MnRhAsO [P4/nmm, #129], point defect N_O, 1 in 8 by PBEsol+DMFT => largest lasting moment of a d shell in the paramagnet 4.644 μB, largest instantaneous moment of a d shell 4.681 μB
(11-20) LaPtPdIn surface [R3m, #160], 9.2 Å film by r²SCAN => theoretical band gap 0.00 eV
CoMoP2 [P63/mmc], (10-10) surface, 14.2 Å film by GGA-PBEsol => density of states within about 0.2 eV of the Fermi level 0.578 states/eV per atom
FeZn2 [I41/amd] by GGA-PBEsol => transverse speed of sound in a polycrystal 2.450 km/s, elastic Debye temperature 353.1 K
(001) Ba2PbF6 surface [Immm, #71], 6.4 Å film by SOGGA => electron affinity 0.59 eV
Sc6PAs5 [C2/m, #12], point defect Se_As (site 3 of 3), 1 in 20 by HSE => density of states within about 0.4 eV of the Fermi level 0.098 states/eV per atom
Hg5ZnSeTe5 [P1], neutral Hg vacancy (site 2 of 5), 36-atom cell by r²SCAN => mean outward shift of the defect site's first shell of neighbours -0.313 Å, largest shift of a host atom 0.367 Å
SrSn2Se3, (010) film, about 11 Å thick (on the ordered crystal's own axes) by optB88-vdW => electron affinity 3.66 eV
ZnAlPS [R3m], (11-20) surface, 9.6 Å film by r2SCAN+D3(BJ)-ATM => electron affinity 3.93 eV
La5YIn6 [Immm, #71] by GGA-PBEsol => energy of formation -0.53 eV/atom
GaAl2P2As [Cm, #8], neutral point defect Vac_P (next to 2 Al and 2 Ga), 36-atom cell by r²SCAN (remark: doubtful) => net spin moment of the cell 0.333 μB, largest spin moment on one atom 0.046 μB
Rb2PdH2 [I4/mmm, #139] by HISS => theoretical smallest direct gap 2.264 eV